Calculated properties

[r²SCAN+rVV10] cluster of 5 Mg atoms on a single layer of 1T-PtSe2 (remark: this method missed its lab check; reactions weren't searched for, so a lower one may exist): energy of a form that breaks surface bonds, relative to the lowest intact form = -5.99 eV
[r²SCAN+rVV10] 3-atom Nb cluster adsorbed on Si(111) whose top Si atoms each carry one CH3 (remark: this method missed its lab check; reactions weren't searched for, so a lower one may exist): energy of a form that breaks surface bonds, relative to the lowest intact form = -5.80 eV
[r²SCAN+rVV10] a 3-atom Al cluster on bare rutile TiO2(110) (remark: depends on the slab's thickness; this method missed its lab check; reactions weren't searched for, so a lower one may exist): energy of a form that breaks surface bonds, relative to the lowest intact form = 1.75 eV
[r²SCAN+rVV10] Rh_5 on NH-terminated TiN(111), NH filling every site of the next N layer (remark: an idealized termination; this method missed its lab check; reactions weren't searched for, so a lower one may exist): energy of a form that breaks surface bonds, relative to the lowest intact form = -2.18 eV